Simulation summary

- La7Co2Sn3 (space group Cmmm): DFT-r2SCAN N(EF) 0.44 per eV per atom
- La2GaSb (space group No. 63): r2SCAN+rVV10 N(EF) 0.46 per eV per atom